Computed values

amorphous InGaZnO4 cooled from the melt at 270 K/ps, O atom (neighbours Ga at 1.84 Å (which has 4 O), Zn at 1.99 Å (4 O), Zn at 2.04 Å (4 O); 1.84 Å from the defect) at an O vacancy with one H 4.0 Å away (charge +1; as H on metal; the missing O was bonded to 1 In and 2 Zn; the metals nearest to the vacant site are Zn at 1.8 Å, In at 2.2 Å, Zn at 2.3 Å, In at 2.8 Å and Ga at 3.1 Å) by r2SCAN (remark: not checked against measurements; a learned potential made the glass; includes a lasting rearrangement of the glass; without the cell's charged background, about 0.2 eV higher per unit of positive charge; with the core hole its sign may differ) -> ΔEB(O 1s, initial state) with respect to the pristine-film O average 0.14 eV, initial-state O 1s core-level shift (CLS) from the same atom's binding energy in the pristine structure 0.65 eV
gas-phase reaction Mo(N(CH3)2)4 + cyclo[NHSiH2NHSiH2] → Mo(NHSiH2NHSiH2N(CH3)2)(N(CH3)2)3, second reactant: a molecular model of a silazane ring of two Si; surface modeled: silicon nitride by ωB97M-V on a saddle from the learned potential OrbMol-v2 (remark: not checked against measurements; DFT didn't confirm this saddle; a structure keeps a stray imaginary mode) -> zero-point-exclusive TS energy relative to the reactants at infinite separation (S = 0 path, elementary step 2 of 2) -55.7 kJ mol⁻¹
amorphous SiO2 surface carrying 4.1 × 10¹⁴ OH/cm², band of the wag of CH2 bonded to C and N (mixed with the umbrella of CH3 bonded to C; 2 modes per cell) at the reacting site before the step O-H* + (O)2Hf(NEtMe)2* → (O)3Hf(NEtMe)* + HNEtMe (earlier: Hf(NEtMe)4 binds at O-H and loses NEtMe as HNEtMe, then the grafted group loses NEtMe as HNEtMe to another O-H), 1.5 nm² cell by PBEsol (remark: not checked against measurements; one small patch, and a learned potential made the glass; rough, from few k-points) -> integrated IR absorption intensity per cell, summed over both in-plane polarisations 64 km/mol
bulk MgF2 (P42/mnm), etch reaction MgF2(s) + 2 Hdmae(g) → Mg(dmae)2(g) + 2 HF(g) (dmae = 2-dimethylaminoethoxide) by HSE06-D3(BJ)//r2SCAN+rVV10 (remark: only r2SCAN+rVV10 has a lab check's verdict) -> total reaction energy per atom removed 4.06 eV
(Y, Cl) co-doped rutile TiO2 with 1 Y replacing Ti and 1 Cl replacing O in 16 formula units, lowest arrangement found, stress-free, space group Cm, the ideal rutile cell's axes a ≤ b by LDA (remark: not checked against measurements; the rutile cell can't hold a distortion that may lower it; its symmetry isn't settled) -> lattice parameter a 4.628 Å, b-axis length 4.628 Å, cell length c 2.972 Å, volume per formula unit 31.79 Å³, greatest deviation of any interaxial angle from 90° 2.6 degrees
Hf1 O4 Si1 (No. 141), iron on the hafnium site (FeHf), charge -1, spin 5/2, about D2d symmetry, nucleus: Si with 4 O at 1.61 to 1.64 Å, 2.99 Å from the atom with the most spin, mean of 2 alike by PBEsol on HSE06 geometries (remark: the isotropic part lacks core polarization) -> A_iso(²⁹Si) 1.28 MHz, anisotropic ²⁹Si hyperfine constant b (A∥ = a + 2b) -0.48 MHz
hydroxylated alpha-phase Al2O3(0001) carrying 5.1 on-top OH and 5.1 bridging OH per nm², etch step *Al + *OH + HBr(g) → *Al-Br + H2O(g) (HBr turning OH into H2O), 1.37 nm² cell by rev-vdW-DF2//r2SCAN+rVV10 (remark: not checked against measurements; a barrierless path may exist; a higher saddle may lie on the way; other bonds change too; the saddle covers only a later part of the step) -> activation energy barrier with the start of the path taken as zero 0.08 eV, ETS (relative to separated reactants) -0.82 eV
interstitial Co in amorphous As2Se3, charge +1, Fermi level at mid-gap, mean over cells' lowest sites by r2SCAN (remark: not checked against measurements; a learned potential made the glass; the guest binds to a flaw of the glass in some cells) -> solution energy relative to bulk Co 0.14 eV, incorporation energy relative to an isolated Co atom -4.49 eV
W substituting for Ga near the a-HfO2/a-InGa3Zn2O8 interface, 0.9 Å into the amorphous InGa3Zn2O8 from interface 2, at a site bonded to 4 O by TASK (remark: one site in one model; shallow levels aren't counted; includes a wider rearrangement of the stack) -> equilibrium charge state for EF = E_VBM of a-InGa3Zn2O8 3 e, equilibrium defect charge in the n-type limit, EF = EC of amorphous InGa3Zn2O8 2 e
reaction Rh(cod)(Cp)* → Rh(cyclo[CH2CH2CHCHCH2CHCHCH])(Cp)* + H* on Rh(211) precovered with 1.1 (Cp) per nm², 1.78 nm² cell, cod: 1,5-cyclooctadiene by optB88-vdW//rev-vdW-DF2 (remark: the same calculation in rev-vdW-DF2 missed its lab check on clean surfaces' barriers) -> saddle-point energy with respect to the gaseous reactant -1.78 eV, ETS(covered) − ETS(clean), both relative to the gas phase 0.78 eV
a shorted capacitor of polar (Pca21) ZrO2 (111) between Ru(0001) electrodes, 6 cation planes thick, hcp Ru strained to fit the film, abrupt single-domain model, polarization counted from cubic fluorite, with 1/2 O added and 1/2 H added for each outermost cation at its top interface, at the top electrode by RPBE on r2SCAN+rVV10 geometries (remark: the same calculation in r2SCAN+rVV10 missed its lab check; includes any change in the interface's bonding) -> change in electron Schottky barrier height on polarization reversal (P away from minus toward the electrode) -0.32 eV
heavily chlorine-doped GaN (P63mc, 2.78% of the nitrogen replaced, 1.2×10²¹ dopant atoms/cm³), periodic array of neutral dopants, at the undoped r2SCAN lattice, no spin-orbit coupling by TASK on r2SCAN geometries (remark: the same calculation in HSE06 missed its lab check) -> calculated bandgap shift upon doping, measured between the host-like band edges -0.098 eV